When tetramanganese nitride (space group No. 221) (biaxial ε∥ = +2.4%, (111) plane) is calculated with GGA-PBE (remark: doubtful), the calculated band gap is 0.0 eV.

We ran DFT-LDA on niobium(IV) bromide (space group No. 12) (biaxial ε∥ = +1.5%, (100) plane) and found that its calculated band gap is 0.7 eV.